Calculated properties

We ran r2SCAN on rhombohedral Mg$_4$HfZrTi$_2$O$_{12}$ [R3, No. 146] and found that its volume is 10.8 Å³/atom.
We ran r2SCAN on the (110) facet of tetragonal RhPtNi$_2$ [P4mm, No. 99] (3.8 Å film) (remark: doubtful: it includes the strain energy of another functional's geometry) and found that its surface energy is 2.26 J/m2.
We ran optB88-vdW on platinum-site tungsten in damiaoite (PtIn$_2$) (1 in 8) (remark: doubtful: it includes the strain energy of another functional's geometry) and found that its substitution energy is 4.14 eV.
We ran r2SCAN on the (100) surface of MgAg2GeTe4 [I-42m] (9.5 Å film) and found that its surface energy is 0.56 J/m2.
We ran HSEsol on the (010) facet of orthorhombic ScZr$_5$Rh$_6$ [Cmmm, No. 65] (20.7 Å film) and found that its calculated band gap is 0.00 eV.
We ran r2SCAN+rVV10 on a neutral vacancy on the tungsten sublattice in tetragonal W$_2$Ir$_9$Ni [P4/mmm, No. 123] (48-atom cell) and found that its density of states within about 0.4 eV of the Fermi level is 0.803 states/eV per atom.
When a neutral vacancy on the tungsten sublattice in hexagonal W$_2$N [P6$_3$/mmc, No. 194] (24-atom cell, W-rich) is calculated with r2SCAN, the formation energy is 2.18 eV.
When Zn substituting for In in InNbO4 [Pnc2] (1 in 4) is calculated with r2SCAN, the net spin moment of the cell is 1 μB and the largest spin moment on one atom is 0.168 μB.